First-principles data

Crystal; Space group; Theory; Remark; ΔHf [eV atom⁻¹]
Hf4S2Se5Te; P3m1; PET-OMAD-S (machine-learned potential); doubtful: it includes the strain energy of another functional's geometry; -1.33